According to MACE-MPA-0 (machine-learned potential), Sc3In2AgSe8 (R3m) has a lowest optical phonon frequency at Γ (imaginary shown as negative) of 36.11 cm⁻¹.

According to PBEsol, intermetallic MgHfAgZn (F-43m, no. 216) (remark: doubtful: two programs disagree under PBEsol) has an electron-phonon coupling parameter of 0.310.

At the HSE06 level, Ba2SH2 (I4/mmm) shows a calculated smallest direct gap of 3.383 eV.

At the PBEsol level, copper indium gallium oxide (Cu3In2GaO6) (C2/m, no. 12) shows an atomic volume of 12.7 Å³ per atom.

At the HSE06 level, calcium lead oxide (Ca3PbO5) (P-43m, no. 215) shows a me* of 0.41 m_e.

According to PBEsol, Ga5P3AsSb (R3m, no. 160) (remark: without LO-TO splitting) has a highest optical phonon frequency at Γ of 359 cm⁻¹.

At the r2SCAN+rVV10 level, hafnium nickel silicide (HfNi2Si2) (I4/mmm, no. 139) shows an atomic volume of 13.2 Å³ per atom.

At the PET-OMat-S (machine-learned potential) level, intermetallic Ti3Ga2 (R-3m, no. 166) shows an elastic constant C44 of 57.75 GPa, a Hill-averaged Poisson ratio of 0.348, a polycrystalline longitudinal sound velocity of 5.358 km/s, a transverse sound velocity vt of the polycrystalline aggregate of 2.585 km/s and a Debye temperature from elastic constants of 341.4 K.